{"compound": "Sc2Te5O13", "space_group": "P-1", "method": "the study of doping limits (r2SCAN+rVV10, against HSE06's band edges)", "n-type doping limit below the conduction-band bottom [eV]": 1.49, "p-type doping limit above the valence-band top [eV]": 1.14}
{"compound": "yttrium iridium oxide (Y5Ir2O12)", "space_group": "C2/m, monoclinic", "method": "DFT-r2SCAN", "density [g/cm³]": 6.74, "energy above competing phases [meV/atom]": 9, "cohesive energy [eV/atom]": 6.50}
{"compound": "intermetallic Pd2HfGa", "space_group": "Fm-3m, cubic", "system": "V_Hf^{0}, Hf-rich", "method": "DFT-r2SCAN", "defect formation energy [eV]": 1.75}
{"compound": "Cu2SiTe3", "space_group": "Imm2", "method": "DFT-HSE06", "calculated band gap [eV]": 0.00}